Computed values

crystal; system; method; Si-O bond length of the newly formed bond in the product [angstrom]
hydroxylated α-cristobalite SiO2(101) with 4.9 single silanols per nm²; "reaction O-SiMe2(NMe2)* + OH → O-SiMe2(OH)* + NMe2 (ligand's substitution by a radical; following O-H* + SiMe2(NMe2)2 → O-SiMe2(NMe2)* + HNMe2; the grafted Si is bonded to one O of the surface), 1.63 nm² cell"; r²SCAN+rVV10; 1.66